| Compound | Symmetry | Theory | Remark | Result |
|---|---|---|---|---|
| ordered Mg0.25Zn0.75Te0.5S0.25Se0.25 | No. 38 | DFT-PBEsol | - | hole mass (harmonic mean over directions) 0.242 m_e; shear modulus (Hill average) 22.06 GPa; Young's modulus (Hill average) 58.24 GPa; highest zone-centre vibration of the computed cell 348.5 cm⁻¹; energy of mixing from MgZn3S3Se and MgZn3Te3Se in the Amm2 structure -4.454 meV/atom; Poisson's ratio (Hill average) 0.320 |
| BaSrCdSb2 | Cmc21 | DFT-PBEsol | - | hole mass (harmonic mean over directions) 0.206 m_e; shear modulus (Hill average) 19.81 GPa; Young's modulus (Hill average) 49.68 GPa; Poisson's ratio (Hill average) 0.254; longitudinal speed of sound in a polycrystal 3.260 km/s |
| GaAl4P2N3 | C2 | PBEsol+D3(BJ) | - | hole mass (harmonic mean over directions) 1.623 m_e |
| AsMgPSi | No. 24 | GLLB-SC | - | hole mass (harmonic mean over directions) 0.353 m_e |
| Sc5AgS8 | F-43m | DFT (r2SCAN) | - | hole mass (harmonic mean over directions) 0.886 m_e |
| GeKSb | No. 156 | DFT (r2SCAN) | - | hole mass (harmonic mean over directions) 0.249 m_e |
| Fr2ZnF4 | I4/mmm | hybrid DFT (HSE06) | doubtful | hole mass (harmonic mean over directions) 4.924 m_e |
| In3GaSb4 | P-43m | hybrid DFT (HSE06) | doubtful: the gap is so narrow that the bands may be inverted | hole mass (harmonic mean over directions) 0.044 m_e |